First-principles data

When F on O's site next to La on Zr's site in ZrSiO4 [I41/amd] (in its lowest form at each charge) is calculated with HSE06 hybrid DFT (remark: the supercell may bias an open shell's anisotropy; not checked against measurements), the slope of defect formation energy vs. (001) biaxial tensile strain, charge state +1, Fermi level at VBM is -261 meV/%, the strain derivative of the defect formation energy for uniaxial stress along [100] (tensile strain positive), charge state +1, E_F at the VBM, minimum over defect orientations is -152 meV/% and the maximum strain derivative of the defect formation energy over orientations, uniaxial tension along [100], charge state +1, Fermi level at the VBM is -98 meV/%.
We ran r²SCAN+rVV10 on a bilayer of PtSSe (S-Pt-Se from the bottom) on HfS2 with its upper layer shifted 5/12 of the cell's long diagonal from AbC CbA stacking (sites lettered from the bottom, anions in capitals, strained to a common lattice, AbC AcB is at 1/3) (remark: not checked against measurements) and found that its total energy minus that of the AbC AcB-stacked structure is 10.13 meV per unit cell, its d_int (distance between the layers' facing atomic planes) is 3.069 angstrom and its electrostatic potential jump from the vacuum below to the vacuum above is 669.6 mV.